Calculated properties

* In5AlAs2P4 in P1, no. 1, under biaxial strain of -0.5% in the (010) plane: PBEsol cell volume per atom 25.1 Å³/atom